First-principles data

crystal & symmetry & case & method & remark & result \\
\hline
zinc-blende AlAs & F-43m & Cr on Al's site, net spin 2 μB at charge +1 and 3 μB at charge 0 & DD-r²SCAN + one-dimensional multiphonon theory with HSE06 coupling & may be a broken-symmetry spin state; from an extrapolated curve; such values missed their lab check badly, and real capture can be far faster & direct nonradiative multiphonon hole capture cross section at T = 300 K, initial charge state 0 5.9e-16 cm² \\
cubic yttrium oxide & Ia-3 & Ni_{Y}, at the Y site with 6 O neighbors (average distance 2.28 Å), spin moment 0 μB in the +1 charge state and 1 μB in the 0 charge state & DD-r²SCAN + one-dimensional multiphonon theory with HSE06 coupling & the host also self-traps holes; from an extrapolated curve; such values missed their lab check badly, and real capture can be far faster & direct nonradiative multiphonon hole capture cross section at T = 300 K, initial charge state 0 1.5e-16 cm² \\
InGaZnO4 & P2/m & N on O's site next to Sn on In's site, with its cations ordered, on the In site with 6 O neighbours at a mean 2.19 Å and the O site with 3 In + 1 Zn neighbours at a mean 2.12 Å, net spin 2 μB at charge +2 and 1 μB at charge +1, in a metastable form at charge +1 & DD-r²SCAN + one-dimensional multiphonon theory with HSE06 coupling & one charge is never the lowest (negative U); the pair isn't bound at some charges; from an extrapolated curve; other routes probably dominate; depends on where the coupling is taken; such values missed their lab check badly, and real capture can be far faster & electron trapping cross-section at 300 K, direct multiphonon mechanism, trap charge +2 before capture 1.2e-22 cm² \\
aluminum nitride & - & Li_{Al}, net spin moment: 3 μB for charge +1, 2 μB for charge 0, metastable defect configuration for charge 0 & DD-r²SCAN + one-dimensional multiphonon theory with HSE06 coupling & the spin is unsure; the carrier changes its orbital on the way; from an extrapolated curve; such values missed their lab check badly, and real capture can be far faster & direct nonradiative multiphonon hole capture cross section at T = 300 K, initial charge state 0 1.2e-14 cm² \\